supported Nb_5 cluster on bare β-phase Mo$_{2}$N(001), lowest heaped or upright form / PBEsol / shortest intracluster Nb–Nb distance 2.52 Å / closest contact with a surface N atom 2.02 Å / net Bader charge of the cluster 1.48 e / net spin magnetization of the cluster by Hirshfeld partitioning 0.0 Bohr magnetons / E$_{adh}$, frozen free-cluster reference (positive = bound) 17.49 eV
wurtzite AlN (P63mc), Ir on Al's site, net spin 0 μB at charge +2 and 1 μB at charge +1 / DD-r2SCAN (remark: such values missed their lab check) / emission FWHM at 0 K for electron capture in charge state +2 0.55 eV / free-to-bound emission linewidth at 0 K (hole capture in charge state +1) 0.53 eV
amorphous In-Zn oxide (In:Zn = 1:3), O atom (bonded to 1 In and 2 Zn; to 1 In and 3 Zn without the defect; 3.26 Å from the defect) at interstitial H (charge -1; as a hydroxyl; nearest metals Zn at 2.3 Å, Zn at 2.4 Å, Zn at 2.5 Å, Zn at 2.5 Å and Zn at 2.5 Å) / LAK on r2SCAN geometries (remark: such values missed their lab check; a learned potential made the glass; it may ionize in a larger cell; metals trap two of the electrons, and in HSE06 such forms are almost never as stable as charge +1) / C_Q(¹⁷O) 4.22 MHz
a 2-atom Mg cluster on monolayer MoSe2, lowest heaped or upright form / r2SCAN+rVV10 / shortest intracluster Mg–Mg distance 3.11 Å / closest contact with a surface Se atom 2.78 Å / net Bader charge of the cluster 0.92 e / net spin magnetization of the cluster by Hirshfeld partitioning 0.0 Bohr magnetons / E$_{adh}$, frozen free-cluster reference (positive = bound) 0.82 eV
4H-SiC (P63mc), Mg on Si's site next to a vacancy of C, 4H polytype, charge -1, Cs symmetry, local vibrational mode: the highest of 3, mostly of atoms other than the defect's Mg, in a phonon gap / PBEsol at r2SCAN's lattice (remark: its lab check passed, but had no case like this) / harm. freq. 690 cm-1
single Nb_Mo defect on a site 2.3 Å under the stepped (321) surface of Mo / BEEF-vdW on rescaled rev-vdW-DF2 geometries (remark: the same calculation in rev-vdW-DF2 missed its lab check on pure metals) / substitution energy of Nb for Mo relative to bulk Nb and bulk Mo -0.38 eV / segregation energy relative to the equivalent site 4.0 Å below the surface (negative if this site is favored) -0.01 eV
O$_{3}$ adsorbate on the clean (110) surface of copper, coverage 0.93 per nm², intact / r2SCAN+rVV10 (remark: this method missed its lab check; at best metastable, as a reacted form is lower in r2SCAN+rVV10) / adsorption energy (negative if bound) -3.79 eV
bare InP (110) surface, reaction SiH4(g) → SiH3* + H* (dissociative adsorption; SiH3 goes to the P atom and H to the In atom) at two top atoms that face each other across a trough (bare In and bare P), 1.47 nm² cell / HSE06-D3(BJ)//r2SCAN+rVV10 (remark: not checked against measurements) / pre-reaction adsorption energy (negative = energetically favorable) -0.45 eV / product energy relative to the isolated reactants -0.48 eV
AlF$_{3}$ (aluminum fluoride), recoil event initiated on the fluorine sublattice, α-AlF3 structure, bonded to 2 Al, 176-atom cell at 0 K, kicked along [-0.74 -0.26 1 0.58], 97° from pointing at a bonded neighbour, on a line that passes 0.1 Å from the F atom 2.9 Å ahead, one trajectory after a recoil of 24.8 eV / RPBE on r2SCAN geometries (remark: not checked against measurements) / excess energy of the relaxed damaged cell over the undamaged cell 5.60 eV
initially bare α-Al2O3(1-102), after adsorbing 12.3 HF per nm², 1.22 nm² cell / r2SCAN+rVV10 (remark: a rebuilt layer, which a real surface needn't reach) / ⟨q$_{Bader}$⟩ before modification, lifted surface Al bonded to 5 added F 2.58 e / mean q$_{Bader}$(Al) after modification, lifted surface Al bonded to 5 added F atoms 2.64 e
[Cu(H$_{2}$PO$_{2}$)(H$_{2}$O)$_{2}$] species in an aqueous medium, distorted T-shaped, singlet, ligand bound by 1 O; ligand, in any protonation state: hypophosphite / ωB97M-V/SMD//B3LYP-D4 with no outer waters / IAO partial charge of Cu 0.73 e / net charge on the H$_{2}$PO$_{2}$ ligand from IAO population analysis -0.78 e / mean IAO partial charge on the H₂O ligands 0.03 e / IAO charge on the most positive H 0.441 e
the reaction SiH2Cl2* → SiHCl2* + H* on Si-terminated PtSi(011) (axes b < a < c) precovered with 3.8 CH3 per nm², 1.58 nm² cell / harmonic transition-state theory on optB88-vdW//rev-vdW-DF2 (remark: the same calculation in rev-vdW-DF2 missed its lab check on clean surfaces' barriers) / log10 of the forward rate constant in s⁻¹ at 200 °C 9.4 / log10 of the forward rate constant in s⁻¹ at 300 °C 9.9 / log10 of the forward rate constant in s⁻¹ at 400 °C 10.2 / log10 of the site-normalized backward rate constant in s⁻¹ at unit coverages, 300 °C -0.1 / log10 of the reactive sticking coefficient at 300 °C, neglecting site blocking by the layer -1.5
Cl substituting for Si at the (101) twin boundary in C54 TiSi2, 2.49 solute atoms per nm², with a the shortest axis and c the longest / r2SCAN (remark: the solute's site lies off the boundary plane) / shortest Cl–Ti interatomic distance 2.48 Å / shortest Cl–Si interatomic distance 2.57 Å / Q$_{Bader}$ of solute Cl -0.85 e / change in grain boundary normal expansion with respect to the clean boundary 0.15 Å
reaction Ru(EtCp)(dmpd)* → Ru(CH3C(CH2)CHC(CH2)CH2)(EtCp)* + H* on Ru(10-15) precovered with 5.9 CO per nm², 1.69 nm² cell, dmpd: 2,4-dimethylpentadienyl / harmonic transition-state theory on rev-vdW-DF2 (remark: this method missed its lab check on clean surfaces' barriers; any barrier to entering the layer is left out; may be too fast, as any rise to the separated fragments isn't counted) / log10 of the reactive sticking coefficient at 300 °C, neglecting site blocking by the layer 0.0
aqueous Ge(OH)$_{3}$-OSiH$_{3}$ + HF reaction (Ge–O cleavage, SiGe oxide cluster model), 4 further explicit waters, etchant at 1 mol/L, associative path / r2SCAN-D4/SMD//B3LYP-D4 (remark: this method missed its lab check) / ΔG(separated reactants → reactant complex) at 25 °C 17.9 kJ mol⁻¹ / ΔG‡(TS1) vs. separated reactants (Ge–F formation, 25 °C) 29.1 kJ mol⁻¹ / ΔG of the first intermediate (adduct) vs. separated reactants at 25 °C 8.0 kJ mol⁻¹ / Gibbs free energy of the second transition state (H transfer) relative to the separated reactants at 25 °C 12.4 kJ mol⁻¹ / free energy of intermediate 2 (an adduct) with respect to the isolated reactants at 25 °C 15.5 kJ mol⁻¹ / TS3 free energy vs. free reactants (Ge-O bond rupture, 25 °C) 27.9 kJ mol⁻¹
zinc(II) oxide (ZnO), K substituting for Zn, charge 0, spin 1/2, about Cs symmetry, nucleus: O with 3 Zn at 2.04 to 2.07 Å and 1 K at 2.39 Å, with the most spin / HSE06 / ¹⁷O principal hyperfine coupling constant (smallest in magnitude) 69.7 MHz / principal component of A(¹⁷O) with the second-largest magnitude 69.8 MHz / ¹⁷O A-tensor eigenvalue of largest magnitude -304 MHz / A$_{iso}$^core(¹⁷O) 107 MHz
otherwise clean GaAs(110), reaction SH* → S* + H* (decomposition of an adsorbed fragment; the group's H moves to a surface As atom that is bonded to its site) at two bonded surface atoms (Ga-SH and As-H), 1.35 nm² cell / transition-state theory on r2SCAN+rVV10 (remark: this method missed its lab check on barriers) / common logarithm of the reaction rate constant over the barrier (s⁻¹) at T = 400 °C -1.3 / common logarithm of the reaction rate constant over the barrier (s⁻¹) at T = 550 °C 1.3 / common logarithm of the reaction rate constant over the barrier (s⁻¹) at T = 700 °C 3.0
a-In–Ga–Zn–O with cation ratio In:Ga:Zn = 1:1:2, O atom (bonded to 2 In, 1 Ga and 1 Zn; 2.93 Å from the defect) at an O vacancy (charge +2; the missing O was bonded to 2 In and 2 Zn; nearest metals Zn at 2.3 Å, In at 2.3 Å, In at 2.3 Å, Zn at 2.8 Å and Zn at 3.2 Å) / HSE06 on r2SCAN geometries (remark: such values missed their lab check; a learned potential made the glass) / C_Q(¹⁷O) -2.11 MHz
ordered Hf$_{0.5}$Zr$_{0.5}$O$_{2}$ (P-1, #2), K$_\text{i}$ center, an ordered alloy / DD-RSH-CAM (remark: a lower state may be missing; the carriers may be the host's own; this method missed its lab check on levels) / zero-phonon line energy E$_{ZPL}$ for capture of a hole by the defect with charge 0 5.54 eV / relaxation energy E$_{rel}$ (hole capture, initial charge 0) 0.82 eV / PL peak position for radiative hole capture by the 0 charge state 4.72 eV / free-to-bound emission linewidth at room temperature (hole capture in charge state 0) 0.61 eV
amorphous ternary oxide containing gallium and zinc in a mole ratio of 2 to 1, O atom (bonded to 2 Ga and 1 Zn; 3.06 Å from the defect) at interstitial H (charge -1; as H on metal; nearest metals Zn at 1.7 Å, Ga at 1.7 Å, Ga at 2.8 Å, Ga at 3.0 Å and Ga at 3.4 Å) / HSE06 on r2SCAN geometries (remark: such values missed their lab check; a learned potential made the glass; usually not the lowest form at this charge) / C_Q(¹⁷O) 4.90 MHz
amorphous ternary oxide containing indium and zinc in a mole ratio of 1 to 5, O atom (neighbours Zn at 1.96 Å (which has 4 O), Zn at 2.01 Å (4 O), Zn at 2.06 Å (4 O), Zn at 2.08 Å (5 O)), defect-free, quenched sample 3, 1 eV broadening, energy scale calibrated to ZnO's measured peak / r2SCAN with a full core hole (remark: such values missed their lab check; a learned potential made the glass) / X-ray absorption onset E$_{onset}$ at the O K edge (0.25 Mb criterion) 531.76 eV / center of gravity of the O K-edge absorption from 528 to 548 eV 538.38 eV / energy position of peak 1 of 3 in the O K-edge X-ray absorption near-edge structure 533.8 eV / energy of the 2nd of 3 maxima in the oxygen K-edge X-ray absorption spectrum 536.3 eV / energy of the 3rd of 3 absorption maxima at the oxygen K edge 541.9 eV
polar o-phase (Pca21) HfO$_{2}$ (011) film with 8 layers of metal ions and vacuum on both sides, polar axis c, with 3 × (O replaced by 2 F) on each face per 37 Å² cell / r2SCAN+rVV10 (remark: not checked against measurements) / percentage change from bulk in the separation of cation layers 7 and 8 (labelled from the positively polarised face) -4.8 %
a-In–Ga–Zn–O with cation ratio In:Ga:Zn = 1:4:1, O atom (bonded to 3 Ga and 1 Zn; 3.47 Å from the defect) at an O vacancy (charge 0; the missing O was bonded to 1 In, 1 Ga and 2 Zn; nearest metals Zn at 1.7 Å, In at 1.7 Å, Zn at 1.8 Å, Ga at 2.4 Å and Ga at 3.6 Å) / LAK on r2SCAN geometries (remark: such values missed their lab check; a learned potential made the glass) / C_Q(¹⁷O) -2.90 MHz
Si$_{2}$N$_{2}$O (disilicon dinitride oxide) (Cmc2$_{1}$, #36), Bi$_\text{Si}$ center, charge -2, spin 1/2, about C1 symmetry, nucleus: Si with 1 O at 1.63 Å and 3 N at 1.64 to 1.79 Å, 2.95 Å from the atom with the most spin / PBEsol on HSE06 geometries (remark: this charge is never the stable one; the isotropic part lacks core polarization) / isotropic hyperfine interaction with the ²⁹Si nucleus 3.49 MHz / ²⁹Si dipolar hyperfine coupling T (A∥ = a$_{iso}$ + 2T) 0.25 MHz